Computed values

* AsBr₄Rb (space group C2): DFT-HSE06 calculated smallest direct gap 3.269 eV
* beta-acetonitrile (C₂H₃N), under 1 GPa: evGW0@r2SCAN calculated smallest direct gap 11.10 eV